Computed values

Mn3W on an a-Al2O3 substrate was studied in DFT (r2SCAN) (remark: a learned potential made the glass), where its metal work function after separation from the dielectric equals 4.16 eV and its work per unit area to separate the interface without relaxation equals 2.46 J m-2.
TiN(100) (Fm-3m) on a Ba2ZrO4(001) (I4/mmm) substrate was studied in r2SCAN+rVV10 (remark: this method failed a lab check: work of separation), where its work of separation (WoS) equals 0.952 J m-2.
Within r2SCAN+rVV10, TaB2(10-11) (P6/mmm) on a CdSe(110) (F-43m) substrate is found to have a minimum interfacial distance of 2.11 angstrom and an interfacial dipole energy of 0.0493 eV.
Within r2SCAN+rVV10, HfTe5(010) (Cmcm) on an Au(111) (Fm-3m) substrate is found to have a work of separation (WoS) of 0.527 J m-2, a minimum interfacial distance of 2.79 angstrom and a contact potential difference (CPD) of -0.914 eV.
LaOCl on GeI2 was studied in r2SCAN+rVV10 with HSE06 band edges (remark: this method failed a lab check: barrier for holes), where its VBO (GeI2 − LaOCl) equals 1.80 eV.
an AlN(0001)B (P63mc)/SrMg2N2(0001) (P-3m1) junction, lattice match 2 was studied in r2SCAN+rVV10 with HSE06 band edges, where its VBO (AlN − SrMg2N2) equals 1.12 eV and its CBO (AlN − SrMg2N2) equals 3.81 eV.
Within r2SCAN+rVV10, Ti3SiC2(10-12) (P63/mmc) on a TaN(100) (Fm-3m) substrate is found to have a work of separation (WoS) of 3.18 J m-2, a minimum interfacial distance of 1.95 angstrom and a contact potential difference (CPD) of 1.52 eV.
Sr2Sn(001) (Pnma) on a ZnS(100) (F-43m) substrate was studied in r2SCAN+rVV10, where its work of separation (WoS) equals 1.38 J m-2, its minimum interfacial distance equals 2.53 angstrom and its interfacial dipole energy equals -1.74 eV.